According to r2SCAN, Hf3AlP (space group #63) has a density of states within about 0.2 eV of the Fermi level of 0.624 states/eV per atom, a shear modulus (Hill average) of 59.03 GPa, a Young's modulus (Hill average) of 153.3 GPa, a Poisson's ratio (Hill average) of 0.298, a longitudinal speed of sound in a polycrystal of 4.534 km/s and a transverse speed of sound in a polycrystal of 2.430 km/s. According to r²SCAN-L, RuCu2 (space group #63) has a density of states within about 0.2 eV of the Fermi level of 1.024 states/eV per atom.